r2SCAN+rVV10 gives one F atom on free-standing monolayer h-BN with a 21.8° tilt grain boundary of pentagons and heptagons containing N–N bonds (relaxed defect asymmetric between its two sides, one designated the upper) (remark: bonds of the sheet break open; the atom probably desorbs more easily than it passes) a zero-point correction to the barrier to pass through the sheet from where it lands (from above) of 0.01 eV.
binary-encounter-Bethe (BEB) theory on G0W0 levels//ωB97X-D3(BJ) predicts that gaseous CH2FCH2F (name: 1,2-difluoroethane) (remark: this method missed its lab check) has a maximum total EI cross section of 7.30 Å².
r2SCAN+rVV10 gives trifluoroacetylacetone (enol) adsorbed on bare monoclinic HfO2(-111) (0.76 intact molecules per nm²) (remark: at best metastable, as a reacted form is lower in r2SCAN+rVV10) a surface preparation energy (distortion to the adsorption geometry) of 1.77 eV, an adsorbate deformation energy of 3.53 eV, an interaction energy (E_int) of the distorted fragments, adsorbate and surface of -7.58 eV and a nonlocal correlation contribution to the adsorption energy (dispersion) of -0.61 eV.
HSE06 hybrid DFT gives a nearest-neighbor Cl_O–Sc_Zr pair in monoclinic ZrO2 (P21/c) (most stable geometry for each charge state) (remark: the supercell may bias an open shell's anisotropy; unreliable, as a carrier is only weakly bound; it may have changed its form; not checked against measurements) a change in defect formation energy at -2% biaxial strain in the (001) plane for charge state -1, with the Fermi level at the VBM of 445 meV.
HSE06 hybrid DFT gives Te on Se's site beside a vacancy of Se across the layer in free-standing monolayer 2H-WSe2 (remark: a lower bound, as the guest's own compounds aren't counted; not checked against measurements) a zero-charge defect formation energy, tungsten-rich growth conditions, solid Te as reference phase of 1.90 eV and a zero-charge defect formation energy, selenium-rich growth conditions, solid Te as reference phase of 3.84 eV.
optB86b-vdW on r2SCAN geometries gives vacancy-mediated Cd diffusion in TiC (Fm-3m) (on the Ti sublattice, in a pair with one Ti vacancy) (remark: not checked against measurements) a binding energy of the solute–vacancy pair (positive values mean binding) of 2.72 eV.
HSE06 on r2SCAN geometries gives Fd-3m Si_(1−x)O_x with x = 1.56% (7.7×10²⁰ substitutional O atoms per cm³) (periodic dopants (q = 0, site sym. mm2), undoped r2SCAN cell, w/o SOC) (remark: not checked against measurements; one dopant per cell can't show mixed charge states) a number of free carriers each dopant contributes to the host bands of 0.00.
PBEsol on rescaled r2SCAN geometries predicts that a free-standing (110) slab, 1.49 nm thick, of AuAl2 (Fm-3m) (conduction along [1-10] at 300 K, 7 atomic planes thick) (remark: not checked against measurements) has a ballistic conductance divided by width (Gb/W) of 13.2 G₀/nm, an area-specific ballistic conductance G_bal/A of 0.690 ×10¹⁵ S/m², a bulk-normalized ballistic conductance per area of 0.962 and a fraction of bulk conductivity at the same constant scattering time of 0.780.